DFT results

Compound	System	Functional	Remark	Result
F/Si(100)-(2×1) (1 ML, one F per dimer atom)	C atom (in CH3AlCl; bonded to 3 H and Al) of reacted AlMe2Cl (split into CH3AlClF (with F from the slab, on F) and CH3 (on Si)), coverage 0.85 per nm²	HSE06 ΔSCF on r²SCAN+rVV10 geometries	not checked against measurements; other products may be lower	C 1s core-level shift with respect to C bound to 3 H and Al in gaseous dimethylaluminum chloride -0.11 eV
monoclinic Ga₂O₃	C substitutional on O, charge -2, on the O site with 4 Ga at 1.87 to 2.07 Å, atom: C with 4 Ga at 1.86 to 1.95 Å, part of the defect	r²SCAN ΔSCF	such values missed their lab check; less sure, as charge may have moved towards the hole	ΔE_B(C 1s) relative to C_i (q = +4) -12.04 eV; final-state contribution to the C 1s core-level shift relative to interstitial C in charge state +4 -1.26 eV
Ru(0001) with a quarter monolayer of atomic oxygen adsorbed at hcp hollows in a (2×2) arrangement	C atom (in C8H10O2Ru; bonded to 2 H, C and Ru; one of 2 alike) of the adsorbed product of the step Ru(dmbd)(CO)3 → Ru(dmbd)(CO)2* + CO* (dmbd = 2,3-dimethylbutadiene), coverage 0.99 per nm²	RPBE ΔSCF on r²SCAN+rVV10 geometries	not checked against measurements; the product may have lower forms	core-level C 1s binding-energy shift (relative to C bonded to 2 H, C and Ru in gaseous Ru(dmbd)(CO)3, after adding the adsorbate-free surface's work function) -1.21 eV
(101) face of alpha-cristobalite SiO₂ with 2.4 O-bound trimethylsilyl groups and 2.4 OH groups per square nanometre	C atom (in C4F6; bonded to 2 C and F) of reacted hexafluorobutadiene (turned into C5H3F6 (with CH3 from the slab, on Si)), coverage 0.61 per nm²	HSE06 ΔSCF on r²SCAN+rVV10 geometries	not checked against measurements; one of several forms of this termination; other products may be lower	core-level C 1s binding-energy shift (relative to C bonded to 2 C and F in gaseous C4F6) -1.84 eV